| formula | space group | case | functional | result |
|---|---|---|---|---|
| ScHfIrPd | F-43m | neutral Hf-on-Pd antisite, 32-atom cell | MS1 | DOS near EF (about ±0.4 eV) 0.745 states/eV per atom |
| Sc3Pd2Al3Si | P-62m | - | r²SCAN | a-axis lattice constant 7.101 Å; unit-cell edge length c 3.613 Å; volumetric mass density 4.807 g/cc; average nearest-neighbor distance ⟨dNN⟩ 2.680 Å; shortest interatomic contact 2.593 Å |